Calculated properties

Calculations on the product complex of the gas-phase ligand exchange Ir(acac)(CO)2 + SiCl4 → IrCl(CO)2 + SiCl3OC(CH3)(CHC(CH3)(O)) (singlet; acac: acetylacetonate) with ωB97X-D3(BJ) yield a relative entropy at 298 K and 1 bar (vs. separated reactants) of -168.0 J/(mol K), a d(Ir–Cl) of the additional bond between the reactants of 2.37 Å, a MBO of the extra Ir–Cl bond between the two reactants of 0.51 and a Hirshfeld partial charge summed over the first reactant's atoms of 0.21 e.
Calculations on polar orthorhombic (Pca21) HfO2 with Al on 6.25% of the cation sites, compensating vacancies on 1.56% of the O sites and uncompensated vacancies on 1.56% of the O sites (stress-free, one quasi-random Hf30Al2O62 cell, single domain, axis 1 the long one and 3 along the polarization as counted from fluorite) with r2SCAN meta-GGA (remark: not checked against measurements) yield an elastic stiffness constant C44 of 77 GPa, an elastic stiffness constant C55 of 61 GPa and an elastic stiffness constant C66 of 109 GPa.
With ωB97M-V//ωB97X-D3(BJ), we obtain for the ionizing electron–Hf(NH2)3 collision producing Hf(NH2)2 + NH2⁺ + 2e in the gas phase (remark: not checked against measurements; the spin-orbit correction may lower a closed shell slightly too much) a thermochemical threshold E_th(0 K) of 15.36 eV.
With r2SCAN meta-GGA, we obtain for an In atom (bonded to 5 O; 3.59 Å from the defect) at an O vacancy holding one H (charge +1; as H on metal; the missing O was bonded to 2 In and 1 Zn; nearest metals In at 2.0 Å, Zn at 2.1 Å, In at 2.1 Å, Ga at 3.5 Å and In at 3.5 Å) in amorphous 4:2:3 indium-gallium-zinc oxide (remark: such values missed their lab check, which had only other elements; a learned potential made the glass) a C_Q(¹¹⁵In) of -162 MHz and an EFG asymmetry parameter η of 0.59.
With DFT (PBEsol), we obtain for germanium-doped ZrO2 in the polar Pca2_1 phase, Ge on 6.25% of cation sites (epitaxially strained to the (001) plane of the polar phase at -1% biaxial strain, in its own lowest-energy orientation, single Zr30Ge2O64 SQS) (remark: not checked against measurements) a shortest pseudocubic lattice parameter of 4.982 Å, a median of the three pseudocubic lattice parameters of 5.091 Å and a largest pseudocubic lattice parameter of 5.226 Å.
With r2SCAN on r2SCAN+rVV10 geometries, we obtain for a surface Co atom (bonded to H and 7 Si; 0.5 Å below the adsorbate-free surface's top heavy atom; one of 2 alike) beside reacted trisilylamine (split into H7NSi3 (on Co and Si), H (on Co) and H (on Co and Si)) on (111)-oriented CoSi2 with a bare surface ending in the atomic planes Si, Co, Si (coverage 0.91 × 10¹⁴ cm⁻²) (remark: other products may be lower) a ground-state Bader charge of Co of -0.92 e and a QTAIM charge of Co in the presence of the core hole, including the hole's charge of -0.66 e.
With RPBE + Boltzmann transport with electron-phonon scattering, we obtain for Hf2Zn [I4/mmm] (remark: the same calculation in r2SCAN missed its lab check on Hall coefficients for a constant mean free path) an ordinary Hall effect (OHE) coefficient in a weak a-axis magnetic field at 295 K (negative for electrons) of -3.17 ×10⁻¹⁰ m³/C, an ordinary weak-field Hall coefficient at 295 K with the field along the c axis (negative for electron-like carriers) of -2.60 ×10⁻¹⁰ m³/C, an orientationally averaged weak-field ordinary Hall coefficient at 295 K of -2.98 ×10⁻¹⁰ m³/C and a 295 K Hall mobility calculated from directional means (phonon scattering only) of 9.0 cm² V⁻¹ s⁻¹.
Calculations on a C atom (in C3H9Si; bonded to 3 H and Si, and to Ru of the surface; one of 2 alike) of reacted SiHMe3 (split into C3H9Si (on Ru) and H (on Ru)) on bare Ru(0001) (coverage 0.99 per nm²) with RPBE ΔSCF on r2SCAN+rVV10 geometries (remark: its lab check passed, but had no case like this; other products may be lower) yield a C 1s binding energy (referenced to the Fermi level, calibrated to one measured line) of 283.65 eV.